{"formula": "Ag7Pb", "sg": "Fm-3m, cubic", "xc": "LDA", "K_0 [GPa]": 119}